Relaxed structures from a DFT study of Ni(tmeda)Cl adsorbed on Ni/Si-terminated NiSi(010) (axes b < a < c)

They can include metastable forms and reference structures, such as a clean host or a free molecule. Learned potentials proposed many of the starting structures, and made any amorphous part.

A slab (C6ClH16N2Ni61Si60), relaxed in rev-vdW-DF2 with the first 48 atoms held:
146
Lattice="15.2252 0 0 -4.7476 11.3801 0 0 0 25" pbc="T T F"
Ni 6.304 1.151 6
Ni 13.917 1.151 6
Ni 0.941 2.584 6
Ni 8.554 2.584 6
Si 3.21 2.788 6
Si 10.822 2.788 6
Si -1.292 3.429 6
Si 6.32 3.429 6
Ni 2.184 4.944 6
Ni 9.797 4.944 6
Ni 4.434 6.378 6
Ni 12.046 6.378 6
Si -0.91 6.582 6
Si 6.702 6.582 6
Si 2.2 7.222 6
Si 9.813 7.222 6
Ni -1.936 8.738 6
Ni 5.677 8.738 6
Ni 0.314 10.171 6
Ni 7.926 10.171 6
Si 2.582 10.375 6
Si 10.195 10.375 6
Si -1.92 11.015 6
Si 5.693 11.015 6
Si 4.785 0.365 7.682
Si 12.397 0.365 7.682
Si 0.283 1.005 7.682
Si 7.895 1.005 7.682
Ni 2.552 1.209 7.682
Ni 10.164 1.209 7.682
Ni 4.801 2.643 7.682
Ni 12.414 2.643 7.682
Si 0.665 4.158 7.682
Si 8.277 4.158 7.682
Si 3.775 4.798 7.682
Si 11.388 4.798 7.682
Ni -1.569 5.003 7.682
Ni 6.044 5.003 7.682
Ni 0.681 6.436 7.682
Ni 8.294 6.436 7.682
Si 4.157 7.952 7.682
Si 11.77 7.952 7.682
Si -0.345 8.592 7.682
Si 7.268 8.592 7.682
Ni 1.924 8.796 7.682
Ni 9.537 8.796 7.682
Ni -3.439 10.229 7.682
Ni 4.174 10.229 7.682
Si 10.79 2.794 9.325
Si -1.266 3.405 9.333
Ni 12.035 6.377 9.348
Si -0.922 6.593 9.336
Si 6.69 6.581 9.348
Si 2.203 7.2 9.348
Ni -1.94 8.736 9.349
Si 10.173 10.38 9.338
Si -1.904 11.017 9.342
Si 5.689 10.996 9.345
Ni 6.298 1.146 9.36
Ni 13.915 1.136 9.365
Ni 0.938 2.569 9.351
Ni 8.538 2.576 9.355
Si 3.195 2.784 9.352
Si 6.316 3.422 9.351
Ni 2.174 4.922 9.376
Ni 9.78 4.944 9.357
Ni 4.428 6.37 9.356
Si 9.814 7.227 9.364
Ni 5.676 8.723 9.367
Ni 0.3 10.168 9.391
Ni 7.923 10.155 9.368
Si 2.57 10.376 9.356
Si 12.385 0.376 11.02
Si 7.915 1 11.041
Ni 10.179 1.192 11.013
Ni 12.389 2.648 10.957
Ni 4.782 2.668 11.025
Si 8.268 4.158 11.043
Si 11.4 4.781 11.017
Ni -1.564 4.987 10.968
Ni 6.056 4.984 11.037
Ni 0.658 6.42 11.012
Ni 8.27 6.435 11.018
Si 4.15 7.965 11.049
Si 11.799 7.967 11.04
Ni 1.925 8.77 11.014
Ni -3.447 10.248 10.954
Ni 4.163 10.241 11.031
Si 4.768 0.404 11.05
Si 0.297 1.026 11.077
Ni 2.556 1.197 11.052
Si 0.642 4.115 11.088
Si 3.79 4.833 11.052
Si -0.359 8.548 11.053
Si 7.303 8.598 11.061
Ni 9.585 8.796 11.074
Ni 0.279 10.142 12.51
Ni 6.292 1.121 12.575
Ni 13.855 1.137 12.55
Ni 8.552 2.555 12.576
Si 3.107 2.906 12.594
Ni 9.793 4.885 12.568
Ni 2.147 4.958 12.573
Ni 12.045 6.32 12.562
Ni 4.405 6.378 12.602
Si 9.911 7.125 12.583
Ni -1.98 8.674 12.639
Ni 5.67 8.726 12.578
Ni 7.966 10.178 12.569
Si 10.82 2.832 12.668
Si -1.338 3.431 12.65
Si 6.41 3.384 12.681
Si -0.936 6.612 12.678
Si 6.654 6.652 12.671
Si 2.261 7.214 12.682
Si 2.526 10.426 12.654
Si -1.9 10.928 12.671
Si 5.813 10.985 12.668
Ni 0.828 2.584 12.755
Si 10.271 10.445 12.765
Ni -3.281 10.504 14.365
Cl 0.914 1.419 14.774
H 4.522 0.349 14.927
H 9.345 8.434 14.953
H -0.203 9.41 14.955
H 10.888 7.632 15.364
H 8.981 10.741 15.492
C 10.121 8.331 15.724
C 3.911 0.368 15.842
H 3.301 1.279 15.849
H -1.447 8.439 15.754
C -0.852 9.356 15.841
N -1.715 10.557 15.871
N 10.725 9.65 15.99
C 9.634 10.58 16.362
H 9.648 7.925 16.64
H 14.788 0.171 16.663
H 4.589 0.361 16.717
H -0.218 9.312 16.748
H -3.072 8.52 17.042
C -3.555 9.504 17.127
C -2.513 10.598 17.119
H 1.76 0.21 17.172
H 9.04 10.148 17.19
H -1.847 10.494 17.999
H 11.116 9.509 18.085

A slab (C6ClH16N2Ni61Si60), relaxed in rev-vdW-DF2 with the first 48 atoms held:
146
Lattice="15.2252 0 0 -4.7476 11.3801 0 0 0 25" pbc="T T F"
Ni 6.304 1.151 6
Ni 13.917 1.151 6
Ni 0.941 2.584 6
Ni 8.554 2.584 6
Si 3.21 2.788 6
Si 10.822 2.788 6
Si -1.292 3.429 6
Si 6.32 3.429 6
Ni 2.184 4.944 6
Ni 9.797 4.944 6
Ni 4.434 6.378 6
Ni 12.046 6.378 6
Si -0.91 6.582 6
Si 6.702 6.582 6
Si 2.2 7.222 6
Si 9.813 7.222 6
Ni -1.936 8.738 6
Ni 5.677 8.738 6
Ni 0.314 10.171 6
Ni 7.926 10.171 6
Si 2.582 10.375 6
Si 10.195 10.375 6
Si -1.92 11.015 6
Si 5.693 11.015 6
Si 4.785 0.365 7.682
Si 12.397 0.365 7.682
Si 0.283 1.005 7.682
Si 7.895 1.005 7.682
Ni 2.552 1.209 7.682
Ni 10.164 1.209 7.682
Ni 4.801 2.643 7.682
Ni 12.414 2.643 7.682
Si 0.665 4.158 7.682
Si 8.277 4.158 7.682
Si 3.775 4.798 7.682
Si 11.388 4.798 7.682
Ni -1.569 5.003 7.682
Ni 6.044 5.003 7.682
Ni 0.681 6.436 7.682
Ni 8.294 6.436 7.682
Si 4.157 7.952 7.682
Si 11.77 7.952 7.682
Si -0.345 8.592 7.682
Si 7.268 8.592 7.682
Ni 1.924 8.796 7.682
Ni 9.537 8.796 7.682
Ni -3.439 10.229 7.682
Ni 4.174 10.229 7.682
Si 10.697 2.894 9.21
Si -1.167 3.304 9.201
Si -1.025 6.698 9.206
Si 2.316 7.109 9.224
Si 2.478 10.478 9.226
Si 5.803 10.912 9.222
Ni 13.968 1.057 9.376
Ni 6.225 1.193 9.385
Ni 0.996 2.504 9.384
Ni 8.459 2.624 9.368
Si 3.266 2.7 9.432
Si 6.234 3.475 9.433
Ni 2.236 4.838 9.403
Ni 9.712 4.994 9.379
Ni 4.49 6.308 9.372
Ni 11.951 6.433 9.367
Si 6.762 6.506 9.428
Si 9.728 7.284 9.442
Ni 5.73 8.654 9.37
Ni -2.011 8.79 9.385
Ni 7.984 10.099 9.395
Ni 0.229 10.219 9.382
Si -2.01 11.069 9.44
Si 10.264 10.302 9.452
Ni -1.562 4.983 10.609
Ni 10.177 1.197 10.69
Ni 12.389 2.659 10.656
Ni 0.66 6.421 10.663
Ni 1.953 8.781 10.687
Ni 4.167 10.245 10.697
Si 12.325 0.402 10.929
Si 7.932 0.941 10.942
Si 11.421 4.735 10.916
Si 4.101 7.984 10.941
Si -0.282 8.506 10.91
Si 0.564 4.137 10.993
Si 4.845 0.338 11.193
Si 0.246 1.14 11.226
Si 8.352 4.13 11.181
Si 3.774 4.919 11.182
Ni 8.23 6.438 11.245
Si 11.826 7.938 11.181
Si 7.239 8.648 11.189
Ni 2.562 1.145 11.269
Ni 4.732 2.647 11.261
Ni 6.065 4.94 11.251
Ni 9.555 8.743 11.285
Ni -3.495 10.261 11.282
Ni 13.546 1.421 12.549
Ni 1.871 5.232 12.526
Ni 12.357 6.056 12.522
Ni 0.572 9.859 12.541
Ni 6.505 0.876 12.632
Ni 8.821 2.293 12.555
Si 11.149 2.589 12.636
Si 2.821 3.105 12.553
Si -1.58 3.783 12.562
Ni 10.018 4.646 12.625
Si -0.548 6.414 12.634
Si 10.104 6.875 12.642
Ni -1.71 8.452 12.588
Ni 5.372 8.982 12.564
Si 2.905 10.206 12.636
Ni 7.664 10.35 12.615
Si 5.529 11.318 12.64
Si 6.616 3.122 12.664
Ni 4.153 6.582 12.656
Si 6.383 6.836 12.691
Si 2.03 7.567 12.665
Si -1.62 10.716 12.728
Si 9.885 10.652 12.707
Ni 0.581 2.797 12.826
Ni 1.282 0.175 13.732
H -2.66 8.578 14.5
H 10.782 8.721 14.599
H 5.888 0.995 14.83
Cl 0.479 2.059 14.966
H 4.618 2.966 14.974
C -3.505 8.886 15.147
N -3.372 10.309 15.511
H 0.535 10.829 15.465
C 5.28 0.535 15.633
N 3.93 1.079 15.597
H 2.962 2.949 15.666
H -1.317 9.933 15.688
C 3.975 2.531 15.755
H 9.77 10.526 15.825
H 11.733 8.245 16.048
C -2.097 10.431 16.283
C 10.703 10.624 16.396
C 3.083 0.471 16.624
H 5.788 0.751 16.601
H 4.398 2.827 16.741
H 0.291 0.269 16.77
H 2.204 1.115 16.76
H -2.221 9.847 17.216
H 10.689 9.919 17.248
H 3.621 0.451 17.6

A slab (C6ClH16N2Ni61Si60), relaxed in rev-vdW-DF2 with the first 48 atoms held:
146
Lattice="15.2252 0 0 -4.7476 11.3801 0 0 0 25" pbc="T T F"
Ni 6.304 1.151 6
Ni 13.917 1.151 6
Ni 0.941 2.584 6
Ni 8.554 2.584 6
Si 3.21 2.788 6
Si 10.822 2.788 6
Si -1.292 3.429 6
Si 6.32 3.429 6
Ni 2.184 4.944 6
Ni 9.797 4.944 6
Ni 4.434 6.378 6
Ni 12.046 6.378 6
Si -0.91 6.582 6
Si 6.702 6.582 6
Si 2.2 7.222 6
Si 9.813 7.222 6
Ni -1.936 8.738 6
Ni 5.677 8.738 6
Ni 0.314 10.171 6
Ni 7.926 10.171 6
Si 2.582 10.375 6
Si 10.195 10.375 6
Si -1.92 11.015 6
Si 5.693 11.015 6
Si 4.785 0.365 7.682
Si 12.397 0.365 7.682
Si 0.283 1.005 7.682
Si 7.895 1.005 7.682
Ni 2.552 1.209 7.682
Ni 10.164 1.209 7.682
Ni 4.801 2.643 7.682
Ni 12.414 2.643 7.682
Si 0.665 4.158 7.682
Si 8.277 4.158 7.682
Si 3.775 4.798 7.682
Si 11.388 4.798 7.682
Ni -1.569 5.003 7.682
Ni 6.044 5.003 7.682
Ni 0.681 6.436 7.682
Ni 8.294 6.436 7.682
Si 4.157 7.952 7.682
Si 11.77 7.952 7.682
Si -0.345 8.592 7.682
Si 7.268 8.592 7.682
Ni 1.924 8.796 7.682
Ni 9.537 8.796 7.682
Ni -3.439 10.229 7.682
Ni 4.174 10.229 7.682
Si 10.796 2.802 9.33
Si -1.269 3.425 9.336
Si -0.932 6.583 9.346
Si 6.678 6.582 9.335
Si 2.205 7.212 9.344
Si 9.83 7.204 9.342
Ni 7.92 10.164 9.345
Si 2.562 10.38 9.341
Si 10.189 10.38 9.346
Ni 6.298 1.141 9.363
Ni 13.917 1.143 9.354
Ni 0.933 2.577 9.387
Ni 8.546 2.575 9.368
Si 3.201 2.781 9.362
Si 6.314 3.417 9.352
Ni 2.183 4.936 9.36
Ni 9.79 4.934 9.366
Ni 4.423 6.367 9.358
Ni 12.038 6.367 9.35
Ni -1.95 8.72 9.376
Ni 5.664 8.73 9.353
Ni 0.302 10.166 9.357
Si -1.927 10.999 9.358
Si 5.704 11.011 9.351
Ni 12.407 2.656 10.936
Si 12.404 0.372 11.032
Si 7.929 1.002 11.043
Ni 2.552 1.181 11.04
Ni 10.208 1.207 11.037
Ni 4.792 2.654 11.04
Si 0.646 4.198 11.04
Si 8.273 4.171 11.035
Si 3.794 4.799 11.049
Ni -1.565 4.992 11.037
Ni 6.061 4.986 11.037
Ni 8.264 6.446 10.989
Ni 0.664 6.46 11.001
Si 4.148 7.959 11.037
Si -0.328 8.614 11.047
Si 7.27 8.592 11.031
Ni 1.937 8.78 11.018
Ni 9.535 8.778 10.988
Ni -3.466 10.212 11.04
Ni 4.157 10.233 10.993
Si 4.784 0.377 11.056
Si 0.268 0.97 11.066
Si 11.406 4.816 11.066
Si 11.755 7.907 11.097
Ni 0.9 2.575 12.517
Ni 6.316 1.123 12.578
Ni 13.845 1.104 12.626
Ni 8.607 2.565 12.562
Ni 2.156 4.931 12.575
Ni 9.758 4.906 12.56
Ni 4.41 6.365 12.58
Si -0.981 6.674 12.61
Ni -1.952 8.728 12.581
Ni 5.65 8.714 12.573
Ni 7.884 10.137 12.578
Ni 0.313 10.155 12.595
Si 5.742 10.975 12.638
Si 10.917 2.823 12.741
Si 3.148 2.86 12.653
Si -1.273 3.363 12.669
Si 6.449 3.377 12.671
Si 6.666 6.656 12.669
Si 2.27 7.199 12.675
Si 9.79 7.206 12.652
Si 2.569 10.434 12.672
Si 10.127 10.418 12.67
Si -1.835 10.979 12.68
Ni 11.954 6.361 12.751
Ni 12.574 2.87 14.35
H 0.695 2.309 14.783
Cl 11.928 5.151 14.762
H 9.399 2.164 15.131
H 10.693 0.258 15.209
H -0.052 4.538 15.206
H -0.231 0.903 15.377
C 0.117 1.911 15.636
H 12.35 0.229 15.819
N -1.032 2.798 15.907
H 9.926 3.678 15.919
C 11.349 0.636 16.004
N 11.353 2.114 15.955
C 9.95 2.583 15.986
C -0.505 4.163 16.135
H -1.314 4.844 16.422
H 0.789 1.867 16.515
H 9.458 2.253 16.921
H 0.268 4.141 16.927
H 10.968 0.279 16.981
C 13.512 2.309 17.133
C 12.047 2.677 17.139
H 11.916 3.769 17.109
H 13.625 1.216 17.172
H 14.01 2.714 18.033
H 11.571 2.301 18.067
